When trigonal Hf3CoRh2As3 (space group P3m1) is calculated with r²SCAN, the V/N is 17.6 Å^3/atom.